LAK on r²SCAN geometries predicts that a Ga atom (bonded to 5 O at 1.86 to 2.06 Å) in amorphous In-Ga-Zn-O (In:Ga:Zn = 1:4:1) (non-defective cell, melt-quench realization 4) (remark: such values missed their lab check; a learned potential made the glass) has a ⁷¹Ga C_Q of -12.3 MHz.

r²SCAN with semicore states gives a Ga atom (bonded to 5 O at 1.86 to 2.05 Å) in amorphous Ga2O3 (non-defective cell, melt-quench realization 8) (remark: such values missed their lab check; a learned potential made the glass; the sign means little, as η is near 1) a ⁷¹Ga C_Q of -9.8 MHz.

LAK on r²SCAN geometries predicts that a Ga atom (bonded to 6 O at 1.92 to 2.01 Å) in non-crystalline Ga-Zn oxide of metal composition Ga:Zn = 5:1 (non-defective cell, melt-quench realization 4) (remark: such values missed their lab check; a learned potential made the glass) has a ⁷¹Ga C_Q of 2.7 MHz.

HSE06 on r²SCAN geometries gives a Ga atom (bonded to 4 O; to 5 O without the defect; 3.27 Å from the defect) at interstitial H (charge -1; as H on metal; nearest metals Ga at 1.5 Å, Ga at 2.8 Å, Ga at 3.0 Å, Ga at 3.3 Å and In at 3.4 Å) in amorphous In-Ga oxide (In:Ga = 1:2) (remark: such values missed their lab check; a learned potential made the glass; usually not the lowest form at this charge) a ⁷¹Ga C_Q of 14.4 MHz.

LAK on r²SCAN geometries predicts that a Ga atom (bonded to 4 O; 2.74 Å from the defect) at an O vacancy holding one H (charge +1; as H on metal; the missing O was bonded to 1 In and 2 Ga; nearest metals Ga at 1.7 Å, In at 2.2 Å, Ga at 2.8 Å, Ga at 3.0 Å and Ga at 3.3 Å) in amorphous In-Ga oxide (In:Ga = 1:5) (remark: such values missed their lab check; a learned potential made the glass; includes a lasting rearrangement of the glass) has a ⁷¹Ga C_Q of 24.7 MHz.

HSE06 on r²SCAN geometries predicts that a Ga atom (bonded to 4 O; 3.74 Å from the defect) at interstitial H (charge -1; as H on metal; nearest metals Ga at 1.5 Å, Ga at 2.4 Å, Ga at 2.8 Å, Ga at 3.1 Å and Ga at 3.3 Å) in amorphous In-Ga-Zn-O (In:Ga:Zn = 2:3:1) (remark: such values missed their lab check; a learned potential made the glass; usually not the lowest form at this charge; includes a lasting rearrangement of the glass; the sign means little, as η is near 1) has a ⁷¹Ga C_Q of 13.4 MHz.

r²SCAN predicts that a Ga atom (bonded to 4 O; 2.42 Å from the defect) at an O vacancy with two H 3.4 and 5.8 Å away (charge +2; as one H on metal and a hydroxyl; the missing O was bonded to 2 Ga and 1 Zn; the metals nearest to the vacant site are Ga at 1.7 Å, Ga at 2.0 Å, Zn at 2.2 Å, Ga at 3.3 Å and Zn at 3.4 Å) in non-crystalline Ga-Zn oxide of metal composition Ga:Zn = 2:1 (remark: such values missed their lab check; a learned potential made the glass; includes a lasting rearrangement of the glass) has a ⁷¹Ga C_Q of 17.3 MHz and a η_Q of 0.85.

HSE06 on r²SCAN geometries gives a Ga atom (bonded to 4 O; 3.19 Å from the defect) at interstitial H (charge +1; as a hydroxyl; nearest metals Zn at 2.4 Å, Zn at 2.4 Å, Zn at 2.4 Å, Ga at 2.6 Å and Zn at 2.8 Å) in non-crystalline Ga-Zn oxide of metal composition Ga:Zn = 1:2 (remark: such values missed their lab check; a learned potential made the glass; includes a lasting rearrangement of the glass) a ⁷¹Ga C_Q of -19.8 MHz.

LAK on r²SCAN geometries predicts that a Ga atom (bonded to 5 O; 3.37 Å from the defect) at an O vacancy holding one H (charge +1; as H on metal; the missing O was bonded to 2 In and 2 Ga; nearest metals Ga at 1.6 Å, In at 2.2 Å, In at 2.3 Å, Ga at 2.6 Å and Ga at 3.6 Å) in amorphous In-Ga oxide (In:Ga = 1:1) (remark: such values missed their lab check; a learned potential made the glass) has a ⁷¹Ga C_Q of -18.0 MHz.

r²SCAN gives a Ga atom (bonded to 4 O; 3.05 Å from the defect) at an O vacancy (charge +2; the missing O was bonded to 1 In and 2 Ga; nearest metals Ga at 2.0 Å, In at 2.4 Å, Ga at 3.0 Å, Ga at 3.1 Å and Ga at 3.2 Å) in amorphous In-Ga-Zn oxide (In:Ga:Zn = 1:2:1) (remark: such values missed their lab check; a learned potential made the glass) a ⁷¹Ga C_Q of 20.6 MHz and a η_Q of 0.67.

r²SCAN gives a Ga atom (bonded to 4 O; 2.40 Å from the defect) at interstitial H (charge -1; as H on metal; nearest metals In at 1.8 Å, In at 2.0 Å, Ga at 2.4 Å, Ga at 3.3 Å and Ga at 3.6 Å) in amorphous In-Ga oxide (In:Ga = 2:1) (remark: such values missed their lab check; a learned potential made the glass; usually not the lowest form at this charge) a ⁷¹Ga C_Q of -8.6 MHz and a η_Q of 0.84.

r²SCAN with semicore states predicts that a Ga atom (bonded to 4 O at 1.80 to 1.88 Å) (the lower in coupling of 2 such) in amorphous Ga-Zn oxide (Ga:Zn = 1:1) (defect-free, quenched sample 7) (remark: such values missed their lab check; a learned potential made the glass) has a ⁷¹Ga C_Q of -21.4 MHz.

r²SCAN predicts that a Ga atom (bonded to 5 O; 2.29 Å from the defect) at interstitial H (charge -1; as H on metal; nearest metals In at 1.8 Å, Ga at 2.3 Å, In at 2.9 Å, In at 2.9 Å and In at 3.7 Å) in amorphous In-Ga-Zn oxide (In:Ga:Zn = 10:1:1) (remark: such values missed their lab check; a learned potential made the glass; usually not the lowest form at this charge; the sign means little, as η is near 1) has a ⁷¹Ga C_Q of 17.5 MHz and a η_Q of 0.93.

HSE06 on r²SCAN geometries predicts that a Ga atom (bonded to 5 O; 3.08 Å from the defect) at interstitial H (charge +1; as a hydroxyl; nearest metals Ga at 2.4 Å, Zn at 2.5 Å, Ga at 2.8 Å, Zn at 2.9 Å and Ga at 3.1 Å) in amorphous In-Ga-Zn-O (In:Ga:Zn = 3:2:1) (remark: such values missed their lab check; a learned potential made the glass) has a ⁷¹Ga C_Q of 6.0 MHz.

LAK on r²SCAN geometries predicts that a Ga atom (bonded to 5 O at 1.89 to 2.17 Å) in amorphous In-Ga-Zn-O (In:Ga:Zn = 3:1:1) (non-defective cell, melt-quench realization 6) (remark: such values missed their lab check; a learned potential made the glass) has a ⁷¹Ga C_Q of 15.8 MHz.